Computed values

We ran HISS on Nb_Hf near the a-HfO2/a-InGaZn4O7 interface (0.8 Å into the amorphous HfO2 from interface 1, at a site bonded to 5 O) (remark: one site in one model; shallow levels aren't counted; includes a wider rearrangement of the stack) and found that its equilibrium charge state over the entire bandgap of amorphous InGaZn4O7 is 1 e.